Computed values

[r²SCAN+rVV10] PbSrTeO6 (P312, trigonal): volume = 15.0 Å3/atom
[DFT-r2SCAN] BeRu3Pa (Pm-3m, cubic), treated as non-magnetic: volume = 14.9 Å3/atom
[DFT-r2SCAN] LuCdO(BO3) (Pnma): volume = 12.2 Å3/atom
[DFT-r2SCAN] Sc2CuTlSe4 (R3m, rhombohedral): volume = 23.5 Å3/atom